Computed values

Compound, Space group, System, Method, Remark, Result
gas-phase In(NCO)₃ fragmentation yielding In(NCO)₂ and NCO, -, -, r2SCAN-D4//ωB97X-D3(BJ), not checked against measurements, bond dissociation energy (BDE) at 0 K 3.30 eV
"amorphous SiO₂ with OH (rearranged, 5.5 HCl adsorbed per nm²)", -, "removal of one surface atom as SiCl4(g), 1.45 nm² surface cell", rev-vdW-DF2//r2SCAN+rVV10, "not checked against measurements; a rebuilt layer, which a real surface needn't reach; an upper bound; one patch of a glass that a learned potential made", "E_removal (easiest site found, any ligands from the surface) 1.95 eV"
an isolated pair of neutral Mg and Hf atoms, -, "lowest electronic state found, head-on collision, by centre-of-mass energy", scalar-relativistic PBE0, not checked against measurements, distance of closest approach at 300 eV 0.755 angstrom; distance of closest approach at 1000 eV 0.536 angstrom; distance of closest approach at 3000 eV 0.3693 angstrom
gaseous Mo(C4H6)(CO)2, -, name: (butadiene)dicarbonylmolybdenum, r2SCAN-D4//ωB97X-D3(BJ), not checked against measurements, ionisation energy (vertical) 7.36 eV; electron affinity at the fixed neutral geometry 1.22 eV; adiabatic electron affinity 1.52 eV; vertical detachment energy of the anion 1.84 eV
HfO₄Zr, Pc, "oxygen vacancy paired with an oxygen vacancy, ordered phase of the alloy, minimum-energy defect configuration at each q", DD-r2SCAN, not checked against measurements, "trace of the relaxation volume tensor for q = +2, E_F at the VBM -2.3 Å^3; trace of the relaxation volume tensor for q = +2, E_F at the CBM 2.0 Å^3; biaxial strain coefficient of the formation energy ((001) plane, tensile strain positive) in charge state +2, Fermi energy at the valence-band maximum 63 meV/%; dE_f/dε (uniaxial stress ∥ [100], tensile ε > 0, q = +2, E_F = E_VBM) 12 meV/%"
amorphous InGaZnO4 of low density (5.24 g/cm³), -, "O atom (of a hydroxyl; neighbours In at 2.14 Å (which has 6 O), In at 2.17 Å (5 O); H at 0.967 Å; 0.97 Å from the defect) at interstitial H (charge +1; as a hydroxyl; nearest metals In at 2.6 Å, In at 2.7 Å, Ga at 3.0 Å, Ga at 3.1 Å and Zn at 3.1 Å)", r2SCAN with half a core hole, such values missed their lab check; a learned potential made the glass, O K-edge absorption onset shift relative to the same atom without the defect 2.25 eV; centre-of-gravity shift of the O K-edge absorption spectrum with respect to the same atom in the defect-free cell 1.19 eV
SiH₃N(C(CH₃)(NCH(CH₃)₂))(CH(CH₃)₂) on Si-terminated NiSi₂(111), -, -, rev-vdW-DF2, this method missed its lab check on binding energies, "G_ads (harmonic), 10 Pa, 200 °C 0.76 eV; G_ads (harmonic), 10 Pa, 300 °C 1.05 eV; G_ads (harmonic), 10 Pa, 400 °C 1.33 eV"
bare W(100) surface, -, "one impact of a neutral 15 eV He atom, normal incidence, impact parameters 0.77 Å to top-layer W and 1.23 Å to W at depth 1.5 Å, slab at 0 K, depth measured from the topmost host atom, positive inward", r2SCAN molecular dynamics, "one trajectory, not a mean", projectile d_NN (t = 16.9 fs) 2.20 angstrom; projectile d_NN (t = 22.3 fs) 1.42 angstrom; projectile d_NN (t = 28 fs) 1.91 angstrom; projectile d_NN (t = 30.5 fs) 2.48 angstrom; projectile d_NN (t = 35.5 fs) 3.70 angstrom
polar orthorhombic (Pca21) ZrO2 with Sc on 6.25% of the cation sites and compensating vacancies on 1.56% of the O sites, -, "stress-free, one quasi-random Zr30Sc2O63 cell", PBEsol, not checked against measurements, one third of the trace of the optical dielectric tensor 5.45
diamond cubic Si, Fd-3m, "Bi on Si's site next to Zn on Si's site, net spin 1 μB at charge 0 and 0 μB at charge -1", DD-r2SCAN, such values missed their lab check, 0 K emission peak width (FWHM) for capture of a CBM electron by the 0 charge state 0.13 eV; full width at half maximum of the emission band at 0 K for hole capture at charge -1 0.05 eV
an isolated pair of neutral Ni and Cu atoms, -, "lowest electronic state found, head-on collision, by centre-of-mass energy", scalar-relativistic Hartree-Fock, not checked against measurements, distance of closest approach at 3000 eV 0.3802 angstrom
isolated system of one neutral magnesium atom and one neutral scandium atom, -, "Φ = V/V_C, with V_C the bare-nucleus Coulomb repulsion, lowest electronic state found", scalar-relativistic r2SCAN, not checked against measurements, screening function Φ(R = 1.6 Å) 0.00348; screening function Φ(R = 1.8 Å) 0.00213; screening function Φ(R = 2 Å) 0.00122; screening function Φ(R = 2.2 Å) 0.000586; screening function Φ(R = 2.4 Å) 0.000165; screening function Φ(R = 2.6 Å) -8.28e-05
gas-phase dissociation Ru(acac)2(CO)2 → Ru(acac)2(CO) + CO, -, acac: acetylacetonato, B2GP-PLYP-D3(BJ)//ωB97X-D3(BJ), not checked against measurements, bond dissociation energy (BDE) at 0 K 1.78 eV
the gas-phase dissociative electron attachment e⁻ + ZnMe(iBu) → Zn(iBu)⁻ + CH3, -, -, ωB97M-V//ωB97X-D3(BJ), not checked against measurements, thermochemical threshold at 0 K 2.35 eV
NNb₂, P-31m, "vacancy-assisted silicon migration, at a Nb lattice site with a paired Nb vacancy, rich limits bounded by the pure elements or by spontaneously forming vacancies, no competing compounds included", RPBE on r2SCAN geometries, the same calculation in r2SCAN missed its lab check; diffusion in real samples may be far faster, diffusion activation energy at the equilibrium vacancy concentration under Nb-rich conditions 4.83 eV; diffusion activation energy at the equilibrium vacancy concentration under N-rich conditions 3.61 eV
wurtzite GaN, P63mc, "La on Ga's site, neutral, averaged over directions", PBEsol (partly with r2SCAN force constants) + T-matrix and Boltzmann transport, "the same calculation in r2SCAN missed its lab check; from a small supercell, whose images affect the defect strongly", defect concentration for a 10% reduction in lattice thermal conductivity at room temperature 2.5e+18 per cm³; defect concentration for a 50% reduction in lattice thermal conductivity at room temperature 5.3e+19 per cm³
reaction in which gaseous TiF₄ and Al(N(CH₃)₂)3 swap ligands to produce gaseous Ti(N(CH₃)₂)F₃ and Al(N(CH₃)₂)2F, -, -, ωB97X-D3(BJ), -, r(Ti–N) for the bond formed in the first product 1.83 angstrom; Mayer bond order between the newly bonded Ti and N atoms in the first product 1.12; Hirshfeld partial charge on the Ti atom of the first product 0.70 e; d(Al–F) of the new bond in the second product 1.66 angstrom; MBO of the newly formed Al–F bond in product 2 1.05; Hirshfeld charge on Al in the second product 0.64 e
β-Si₃N₄(0001) slab carrying 6.0 OH and 6.0 NH surface groups per nm², -, "reaction O-H* + RuCpEt(CO)2 → O-Ru(C5H5)(CO)2* + C2H6 (RuCpEt(CO)2 = dicarbonyl(cyclopentadienyl)(ethyl)ruthenium), 1.50 nm² supercell", HSE06-D3(BJ)//r2SCAN+rVV10, r2SCAN+rVV10 missed its lab check on barriers; the slab has a lower form, activation energy E_a referenced to the adsorbed state 1.35 eV; E_TS relative to the separated reactants 0.64 eV
reaction dmap* → CH3CHCH2N(CH3)CH3* + O* on Ni/Si-terminated NiSi(111), -, dmap: 1-dimethylamino-2-propoxide, rev-vdW-DF2, this method missed its lab check; further bonds break past the saddle, activation energy from the adsorbed reactant 1.03 eV
In, I4/mmm, -, PBEsol, not checked against measurements, "specific Sharvin conductance, (001) plane 1.08 ×10¹⁵ S/m²; specific Sharvin conductance, (100) plane 0.978 ×10¹⁵ S/m²; specific Sharvin conductance, (110) plane 1.05 ×10¹⁵ S/m²; specific Sharvin conductance, (101) plane 1.03 ×10¹⁵ S/m²; specific Sharvin conductance, (111) plane 1.03 ×10¹⁵ S/m²; ballistic conductance per area, mean over all planes 1.03 ×10¹⁵ S/m²"
dissociation of CHF₂CHF into CHF₂CH and F in the gas phase, -, "parent molecule: 1,2,2-trifluoroethyl radical", r2SCAN-D4//ωB97X-D3(BJ), not checked against measurements, bond dissociation energy (BDE) at 0 K 5.12 eV
alpha-HgNa, -, "structure optimized with r2SCAN, axes chosen so that b > a > c", r2SCAN + Boltzmann transport with a constant relaxation time, this method missed its lab check on Hall coefficients for a constant mean free path; so anisotropic that a polycrystal's value can lie far from the mean, "ordinary low-field Hall coefficient R_H for B ∥ a at 295 K (negative for electrons) -2.08 ×10⁻¹⁰ m³/C; normal Hall coefficient at 295 K (low field along b, negative for n-type conduction) -2.63 ×10⁻¹⁰ m³/C; low-field ordinary Hall coefficient R_H at 295 K for B ∥ c -2.21 ×10⁻¹⁰ m³/C; direction-averaged ordinary low-field Hall coefficient R_H at 295 K (negative for electrons) -2.31 ×10⁻¹⁰ m³/C"
gas-phase reaction Ti(OiPr)4 + H2S → Ti(OiPr)3(SH) + iPrOH, -, -, PBE0-D3(BJ), -, magnitude of the imaginary frequency at the transition state 829 1/cm; TS S-H bond distance (cleaving bond) 1.607 angstrom; TS Ti-O bond distance (cleaving bond) 1.967 angstrom; O···H separation in the TS structure for the nascent bond 1.222 angstrom; Ti···S separation in the TS structure for the nascent bond 2.882 angstrom
non-crystalline In–Ga–Zn oxide with [In]:[Ga]:[Zn] = 5:1:3, -, "O atom (neighbours Zn at 1.95 Å (which has 4 O), Ga at 2.06 Å (5 O), In at 2.10 Å (5 O), In at 2.34 Å (6 O)), non-defective cell, melt-quench realization 4, spectrum broadened by 1 eV, photon energies calibrated using the experimental ZnO peak", r2SCAN with half a core hole, not checked against measurements; a learned potential made the glass, "oxygen K-edge photoabsorption cross section at peak 1 of 3 1.22 Mb; σ_peak (O K-edge, 2nd of 3 peaks) 0.99 Mb; oxygen K-edge X-ray absorption cross section at peak 3 of 3 0.53 Mb"
a-Al₂O₃ slab with 7.2 surface OH per nm², -, "reaction C8H17S* + H* → OctSH at a full inhibitor layer of 1-octanethiol (bound by OctSH + OH* → C8H17S* + H2O; 4.5 per nm²), 1.11 nm² supercell", transition-state theory on r2SCAN+rVV10, this method missed its lab check on layers' densities and losses; one patch of a glass that a learned potential made; the saddle may be that of another motion; the slab has a lower form, Arrhenius parameter E_a for the forward rate constant at 250 °C 1.17 eV; log10 of the forward-reaction A-factor (in 1/s) at 250 °C 13.7; log10[k₊ (s⁻¹)] for the forward reaction at 250 °C 2.4; log10 of the rate constant of the reverse reaction in s⁻¹ at 250 °C 8.6
"magnesium- and silicon-codoped wurtzite Al₀.₆₇Sc₀.₃₃N, with 8.33% and 8.33% of cation sites occupied, respectively", -, "σ = 0, monodomain, single SQS configuration, Al₂₄Sc₁₆Si₄Mg₄N₄₈", HSE06, not checked against measurements, C11 300 GPa; C12 143 GPa; C13 130 GPa; C33 192 GPa; C44 100 GPa
isolated system of one neutral helium atom and one neutral boron atom, -, "lowest state found, classical two-body scattering using the repulsive portion of V(R), COM collision energy", scalar-relativistic MP2, not checked against measurements, MTCS at 100 eV 0.569 Å²; MTCS at 300 eV 0.222 Å²; MTCS at 1000 eV 0.0549 Å²
substitutional Mg on an Ga site with added H near the amorphous HfO₂/amorphous InGa₃Zn₂O₈ interface, -, "d_int = 2.9 Å (in a-InGa₃Zn₂O₈, from interface #1)", HSE06, one site in one model, "integrated spin density in charge state +1 1 μB; peak single-atom spin from Hirshfeld population analysis, on O, in the +1 charge state 0.71 μB"
polar orthorhombic ZrO₂ (space group 29) with cation-site Er at 6.25% and compensating O vacancies on 1.56% of the O sublattice, -, "(001) film with ε_xx = ε_yy = 0% in the film plane, one quasirandom Zr₃₀Er₂O₆₃ supercell, monodomain, index 1 for the long axis, index 3 for the polarization direction relative to fluorite", r2SCAN, not checked against measurements, piezoelectric constant e33 -1.28 C/m2; piezoelectric constant e31 -1.50 C/m2; piezoelectric constant e32 -1.73 C/m2; piezoelectric constant e15 -0.22 C/m2; piezoelectric constant e24 0.71 C/m2
non-crystalline In–Ga–Zn oxide with [In]:[Ga]:[Zn] = 4:1:1, -, "In atom (neighbours O at 2.05, 2.07, 2.12 and 2.26 Å; nearest metal Ga at 3.07 Å; 2.07 Å from the defect) at an O vacancy (charge +1; the missing O was bonded to 4 In; nearest metals In at 1.8 Å, In at 2.1 Å, In at 2.2 Å, In at 2.6 Å and In at 3.6 Å)", HSE06 on r2SCAN geometries, a learned potential made the glass; this form is never the stable one in HSE06, N_s↑ − N_s↓ in the atom's PAW sphere 0.024 electrons; atomic p spin population (PAW sphere) 0.026 electrons; n_d↑ − n_d↓ in the atom's PAW sphere 0.011 electrons
TiCpCl2 adsorbed on Si-terminated C54-TiSi2(111), -, -, optB88-vdW//rev-vdW-DF2, the same calculation in rev-vdW-DF2 missed its lab check, "formation energy relative to Ti(s), CH₄(g), HCl(g) and H₂(g) 1.04 eV"
the first intermediate in the aqueous cleavage of the Si-O bond of SiF3-OSiH3 (a cluster model of SiO2) by water (helped by F⁻), -, "3 further explicit waters, etchant at 1 mol/L, associative path; at this point: adduct", B3LYP-D4/C-PCM, -, interatomic distance r(Si-O) for the bond to the departing group 1.647 angstrom